First-principles data

Within ωB97M-V/SMD//B3LYP-D4, the aqueous cleavage of the Si-O bond of Si(OH)3-OH by H3PO4 (6 further explicit waters, etchant at 1 mol/L, associative path) (remark: this method missed its lab check; the change with temperature is unreliable) is found to have a Gibbs energy barrier at 80 °C (largest rise from the reactants or any minimum reached first) of 78.6 kJ/mol, a log10 of the Eyring rate per bond in s⁻¹ (80 °C, 1 mol/L of etchant) of 1.2, a Gibbs energy barrier at 160 °C (largest rise from the reactants or any minimum reached first) of 96.8 kJ/mol and a log10 of the Eyring rate per bond in s⁻¹ (160 °C, 1 mol/L of etchant) of 1.3.
Within HSE06 on r2SCAN geometries, one impact of a neutral 25 eV Ar atom on trimethylsilylated α-cristobalite SiO2(101) (2.4 OSiMe3/nm², 2.4 OH/nm²) (incident along the normal, on a line that passes 1.79 Å from H 0.4 Å above the top and 1.19 Å from H 0.1 Å below the top, slab at 0 K, at the moment of the greatest force on the projectile) (remark: not checked against measurements; one trajectory, not a mean) is found to have a potential energy (relative to the slab at rest and the projectile far away) of 13.93 eV.
Within PBEsol ΔSCF on HSE06 geometries, a Ga atom (bonded to 4 O at 1.81 to 1.95 Å; 2.4 Å from the defect's centre; 4.0 Å into the β-Ga2O3 from the interface) at interstitial H (charge +1; 4.0 Å into the β-Ga2O3 from the interface) in a stack of amorphous Al2O3 on β-Ga2O3(-201) (remark: atoms' shifts narrowly missed their lab check; one small model of the interface; the glass has partly ordered) is found to have a core-level Ga 2p binding-energy shift (relative to the mean line inside the β-Ga2O3 without the defect) of 0.62 eV, an initial-state part of the Ga 2p shift (relative to the mean line inside the β-Ga2O3 without the defect) of 0.74 eV and a final-state (screening) part of the Ga 2p shift (relative to the mean line inside the β-Ga2O3 without the defect) of -0.12 eV.
Within G0W0@ωB97X-D3(BJ)//ωB97X-D3(BJ), gaseous GeH3Me (name: methylgermane) is found to have a binding energy of occupied level 1 (counted from the highest, with levels of like energy grouped) of 11.5 eV, a binding energy of occupied level 2 (counted from the highest, with levels of like energy grouped) of 12.0 eV, a binding energy of occupied level 3 (counted from the highest, with levels of like energy grouped) of 14.6 eV and a binding energy of occupied level 4 (counted from the highest, with levels of like energy grouped) of 18.1 eV.
Within HSE06, a V_O–F complex near the o-Hf0.5Zr0.5O2(100)/a-SiO2 interface (1.9 Å from interface 1 on the amorphous SiO2 side) (remark: one site in one model; shallow levels aren't counted) is found to have a stable charge with the Fermi level at the VBM of orthorhombic Hf0.5Zr0.5O2 of 1 e and a stable charge with the Fermi level at the CBM of orthorhombic Hf0.5Zr0.5O2 of -1 e.
A Ga atom (bonded to 4 O; 3.81 Å from the defect) at interstitial H (charge +1; as a hydroxyl; nearest metals Ga at 2.4 Å, Zn at 2.5 Å, Ga at 2.6 Å, Zn at 3.1 Å and Zn at 3.1 Å) in amorphous Ga-Zn oxide (Ga:Zn = 1:1) was studied in LAK on r2SCAN geometries (remark: such values missed their lab check; a learned potential made the glass; includes a lasting rearrangement of the glass), where its quadrupole coupling C_Q of ⁷¹Ga equals 17.2 MHz.
Within r2SCAN+rVV10, the band of the antisymmetric N-H stretch of NH2 bonded to two Ru (one mode per cell) at the reacting site after the step NH3 → NH2* + H* (NH3 dissociates at a bond to H) on adsorbate-free Ru(0001) (1.0 nm² surface cell) (remark: not checked against measurements; the product may have lower forms) is found to have an infrared intensity (per cell, field normal to the surface) of 0.1 km/mol.
Within RPBE//r2SCAN+rVV10, the reaction TiCl4 → TiCl3* + Cl* (dissociative adsorption) on bare monoclinic ZrO2(-111) (1.33 nm² cell) (remark: r2SCAN+rVV10 missed its lab check on barriers) is found to have an activation barrier (from the adsorbed state) of 0.47 eV, a transition-state energy (relative to the separated reactants) of -0.47 eV and a reverse barrier of 0.20 eV.